DFT results

W2GeSi3 in P2/m by PET-OMat-S (machine-learned potential) => bulk modulus 201 GPa
GaAl2Sb3 in Imm2, -1% uniaxial strain along [010] by MACE-MPA-0 (machine-learned potential) => volume per atom 29.7 Å3/atom
gallium antimonide in Pa-3 by DFT-LDA => electronic DOS in a window of about ±0.4 eV centered on the Fermi energy 0.199 states/eV per atom
Sn2S3Se in Cm, +0.75% biaxial strain in the (100) plane by HSE06@PBE => calculated band gap 1.65 eV